When FeTiO3 [Cc] is calculated with r2SCAN+U and HSE06 (remark: signs depend on the cell's orientation), the d11 coefficient is 11.2 pC/N, the d12 coefficient is -8.8 pC/N, the d13 coefficient is -0.8 pC/N, the d15 coefficient is 42.0 pC/N, the d24 coefficient is 38.4 pC/N and the d26 coefficient is -12.7 pC/N. When Cu₂WTe₄ [P4̄2m, No. 111] is calculated with r2SCAN+rVV10 and r2SCAN (remark: signs depend on the cell's orientation), the d14 coefficient is 2.2 pC/N and the d36 coefficient is 6.7 pC/N. When SrCaZnAs₂ [Cmc2₁, No. 36] is calculated with r2SCAN+rVV10 and r2SCAN (remark: signs depend on the cell's orientation), the d15 coefficient is 3.3 pC/N, the d24 coefficient is 11.9 pC/N, the d31 coefficient is 2.7 pC/N, the d32 coefficient is 17.7 pC/N and the d33 coefficient is -30.0 pC/N. When NiAsO₃ [P1, No. 1] is calculated with r2SCAN+U and HSE06 (remark: signs depend on the cell's orientation), the d21 coefficient is 3.5 pC/N, the d22 coefficient is 1.4 pC/N, the d23 coefficient is -4.5 pC/N, the d24 coefficient is -14.0 pC/N, the d25 coefficient is 3.1 pC/N and the d26 coefficient is 8.3 pC/N. We ran r2SCAN+U and HSE06 on Ba2VSi2O8 [P4bm] (remark: signs depend on the cell's orientation) and found that its d15 coefficient is 22.5 pC/N, its d31 coefficient is -0.8 pC/N and its d33 coefficient is 7.8 pC/N. We ran PBEsol+U on SnTa₃(PO₄)₆ [R3, No. 146] (remark: signs depend on the cell's orientation) and found that its d11 coefficient is 0.8 pC/N, its d14 coefficient is 1.8 pC/N, its d15 coefficient is -14.4 pC/N, its d22 coefficient is 0.5 pC/N, its d31 coefficient is 0.7 pC/N and its d33 coefficient is -0.6 pC/N. When GaAs₃O₉ [Cc, No. 9] is calculated with r2SCAN (remark: signs depend on the cell's orientation), the d31 coefficient is 1.2 pC/N, the d32 coefficient is -2.2 pC/N, the d33 coefficient is 1.5 pC/N and the d35 coefficient is 3.2 pC/N. We ran r2SCAN on Ca₂YSbO₆ [R3, No. 146] (remark: signs depend on the cell's orientation) and found that its d11 coefficient is -0.1 pC/N, its d14 coefficient is 0.4 pC/N, its d15 coefficient is 4.7 pC/N, its d22 coefficient is 0.0 pC/N, its d31 coefficient is -3.5 pC/N and its d33 coefficient is 12.7 pC/N.